First-principles data

At the HSE06 level, the barium strontium calcium telluride BaSrCa₂Te₈ (space group P422) shows an electron effective mass m* of 0.38 m₀.